Calculated properties

HSE06 hybrid DFT run on ordered Hf0.5Zr0.5O2 (Pc), tungsten–vacancy defect pair (W_Hf–V_O), polar orthorhombic phase, Hf and Zr in alternate (001) planes, charge +1, spin 1/2, on the O site with 2 Hf and 2 Zr at a mean 2.19 Å, about C1 symmetry, nucleus: Zr with 7 O at 2.02 to 2.27 Å, 3.44 Å from the atom with the most spin finished: Voronoi spin population of the atom = 0.007 electrons, Ns↑ − Ns↓ in the atom's PAW sphere = 0.002 electrons, d-projected spin magnetization within the atom's PAW sphere = 0.005 electrons
r2SCAN on HSE06 geometries run on InP, phosphorus–silicon defect pair (P_In–Si_In), charge +2, spin 1/2, about Cs symmetry, nucleus: P with 3 P at 2.24 to 2.25 Å, part of the defect, 2.8 Å from the atom with the most spin finished: Voronoi spin population of the atom = 0.215 electrons
r2SCAN on HSE06 geometries run on zircon-type HfSiO4, nitrogen–titanium defect pair (N_O–Ti_Hf), charge 0, spin 1/2, about Cs symmetry, nucleus: O with 1 Si at 1.63 Å and 2 Hf at 2.11 to 2.28 Å, 2.86 Å from the atom with the most spin, mean of 2 alike finished: Voronoi spin population of the atom = 0.020 electrons
r2SCAN on HSE06 geometries run on 4H-SiC (P63mc), Ag on Si's site, 4H polytype, charge +1, spin 1, on the hexagonal site of Si, about C1 symmetry, nucleus: C with 3 Si at 1.85 to 1.86 Å and 1 Ag at 2.15 Å, with the most spin, mean of 2 alike finished: Voronoi spin population of the atom = 0.429 electrons
HSE06 hybrid DFT run on monoclinic HfO2, indium–yttrium defect pair (In_Hf–Y_Hf), charge -1, spin 1/2, about C1 symmetry, nucleus: Hf with 7 O at 2.06 to 2.16 Å, 2.1 Å from the atom with the most spin (remark: this charge is never the stable one) finished: Voronoi spin population of the atom = -0.017 electrons, Ns↑ − Ns↓ in the atom's PAW sphere = -0.001 electrons, site-projected net spin of p character (PAW sphere) = -0.001 electrons, d-projected spin magnetization within the atom's PAW sphere = -0.017 electrons
r2SCAN on HSE06 geometries run on theta-Al2O3, fluorine–nitrogen defect pair (F_O–N_O), charge +1, spin 1/2, on the O site with 3 Al at a mean 1.83 Å and the O site with 3 Al at a mean 1.79 Å, about C1 symmetry, nucleus: F with 2 Al at 1.80 to 2.09 Å, part of the defect, 2.79 Å from the atom with the most spin finished: Voronoi spin population of the atom = 0.003 electrons
PBEsol on HSE06 geometries run on Ge, vacancy–fluorine defect pair (V_Ge–F_i), at the measured lattice, charge 0, spin 1/2, about Cs symmetry, nucleus: F with 1 Ge at 1.81 Å, part of the defect, 2.8 Å from the atom with the most spin (remark: sensitive to the k-mesh) finished: Voronoi spin population of the atom = 0.036 electrons
HSE06 hybrid DFT run on GaP, titanium-for-gallium substitution (Ti_Ga), charge 0, spin 1/2, about D2 symmetry, nucleus: Ga with 4 P at 2.36 Å, 3.87 Å from the atom with the most spin, mean of 4 alike finished: Voronoi spin population of the atom = 0.006 electrons, Ns↑ − Ns↓ in the atom's PAW sphere = 0.003 electrons, site-projected net spin of p character (PAW sphere) = 0.004 electrons
HSE06 hybrid DFT run on beta-Si3N4 (P63/m), phosphorus–titanium defect pair (P_Si–Ti_Si), charge 0, spin 1/2, about C1 symmetry, nucleus: Si with 4 N at 1.67 to 1.74 Å, 2.98 Å from the atom with the most spin finished: Voronoi spin population of the atom = 0.005 electrons, Ns↑ − Ns↓ in the atom's PAW sphere = 0.002 electrons, site-projected net spin of p character (PAW sphere) = 0.003 electrons
PBEsol on HSE06 geometries run on GaAs, gold-for-gallium substitution (Au_Ga), charge 0, spin 1, about C3v symmetry, nucleus: Ga with 4 As at 2.45 to 2.47 Å, 3.99 Å from the atom with the most spin, mean of 6 alike (remark: the ground state is unsure; sensitive to the k-mesh) finished: Voronoi spin population of the atom = 0.020 electrons
HSE06 hybrid DFT run on Si, platinum–tellurium defect pair (Pt_Si–Te_Si), charge +1, spin 1/2, about Cs symmetry, nucleus: Si with 1 Pt at 2.32 Å and 3 Si at 2.33 to 2.41 Å, 2.32 Å from the atom with the most spin, mean of 2 alike finished: Voronoi spin population of the atom = 0.065 electrons, Ns↑ − Ns↓ in the atom's PAW sphere = 0.003 electrons, site-projected net spin of p character (PAW sphere) = 0.015 electrons, d-projected spin magnetization within the atom's PAW sphere = 0.004 electrons
PBEsol on HSE06 geometries run on m-ZrO2, lanthanum–vacancy defect pair (La_Zr–V_O), charge 0, spin 1/2, on the O site with 3 Zr at a mean 2.09 Å, about C1 symmetry, nucleus: Zr with 7 O at 2.04 to 2.29 Å, 3.46 Å from the atom with the most spin finished: Voronoi spin population of the atom = 0.006 electrons
DD-PBE0 on HSE06 geometries run on sinoite (Si2N2O), nickel-for-silicon substitution (Ni_Si), charge +1, spin 5/2, about C1 symmetry, nucleus: Si with 1 O at 1.61 Å and 3 N at 1.71 to 1.76 Å, 3.12 Å from the atom with the most spin finished: Voronoi spin population of the atom = 0.005 electrons
r2SCAN on HSE06 geometries run on hexagonal La2O3 (P-3m1), Si on La's site next to interstitial O, charge +2, spin 1/2, about Cs symmetry, nucleus: La with 8 O at 2.31 to 3.20 Å, 2.59 Å from the atom with the most spin, mean of 2 alike finished: Voronoi spin population of the atom = -0.001 electrons
HSE06 hybrid DFT run on ZnO, silver–tin defect pair (Ag_Zn–Sn_Zn), charge +2, spin 1/2, about C1 symmetry, nucleus: Ag with 4 O at 2.03 to 2.51 Å, part of the defect and with the most spin finished: Voronoi spin population of the atom = 0.427 electrons, Ns↑ − Ns↓ in the atom's PAW sphere = -0.003 electrons, site-projected net spin of p character (PAW sphere) = 0.005 electrons, d-projected spin magnetization within the atom's PAW sphere = 0.405 electrons
PBEsol on HSE06 geometries run on α-quartz SiO2 (P3221), Cd on Si's site, charge +2, spin 2, about C2 symmetry, nucleus: Si with 4 O at 1.60 to 1.63 Å, 3.59 Å from the atom with the most spin, mean of 2 alike (remark: a lower, rearranged state exists; the ground state is unsure) finished: Voronoi spin population of the atom = -0.001 electrons
HSE06 hybrid DFT run on zinc blende Si0.5Ge0.5, interstitial manganese (Mn_i), an ordered alloy, charge +2, spin 5/2, about Td symmetry, nucleus: Si with 4 Ge at 2.40 to 2.47 Å and 1 Mn at 2.51 Å, 2.51 Å from the atom with the most spin, mean of 4 alike finished: Voronoi spin population of the atom = 0.040 electrons, Ns↑ − Ns↓ in the atom's PAW sphere = -0.002 electrons, site-projected net spin of p character (PAW sphere) = 0.008 electrons, d-projected spin magnetization within the atom's PAW sphere = 0.004 electrons
r2SCAN on HSE06 geometries run on cubic Y2O3, silicon-for-yttrium substitution (Si_Y), charge 0, spin 1/2, on the Y site with 6 O at a mean 2.28 Å, about C1 symmetry, nucleus: Y with 6 O at 2.20 to 2.65 Å, with the most spin (remark: this charge is never the stable one) finished: Voronoi spin population of the atom = 0.233 electrons
r2SCAN on HSE06 geometries run on cubic C (Fd-3m), germanium–sulfur defect pair (Ge_C–S_C), charge -1, spin 1/2, about Cs symmetry, nucleus: C with 4 C at 1.53 to 1.59 Å, 4.56 Å from the atom with the most spin finished: Voronoi spin population of the atom = 0.018 electrons
r2SCAN on HSE06 geometries run on AlN, platinum-for-aluminum substitution (Pt_Al), charge -2, spin 1/2, about C1 symmetry, nucleus: N with 4 Al at 1.88 to 1.91 Å, 3.21 Å from the atom with the most spin finished: Voronoi spin population of the atom = 0.024 electrons
PBEsol on HSE06 geometries run on GaN, fluorine–phosphorus defect pair (F_N–P_N), charge +1, spin 1/2, about C1 symmetry, nucleus: F with 3 Ga at 1.99 to 2.29 Å, part of the defect, 2.53 Å from the atom with the most spin (remark: this charge is never the stable one) finished: Voronoi spin population of the atom = 0.104 electrons
PBEsol on HSE06 geometries run on tetragonal GeO2, iridium-for-germanium substitution (Ir_Ge), charge +1, spin 1, about D2h symmetry, nucleus: Ir with 6 O at 1.92 to 1.93 Å, part of the defect and with the most spin finished: Voronoi spin population of the atom = 0.990 electrons
PBEsol on HSE06 geometries run on zircon (ZrSiO4), lanthanum–yttrium defect pair (La_Zr–Y_Zr), charge 0, spin 1, about C1 symmetry, nucleus: Si with 4 O at 1.60 to 1.62 Å, 6.5 Å from the atom with the most spin (remark: the defect's images may have set the spin's place) finished: Voronoi spin population of the atom = -0.009 electrons
PBEsol on HSE06 geometries run on rutile TiO2 (P42/mnm), molybdenum-for-titanium substitution (Mo_Ti), charge +1, spin 1/2, about Cs symmetry, nucleus: Ti with 6 O at 1.93 to 2.01 Å, 3.61 Å from the atom with the most spin, mean of 2 alike (remark: its structure isn't quite that of the measured centre) finished: Voronoi spin population of the atom = 0.020 electrons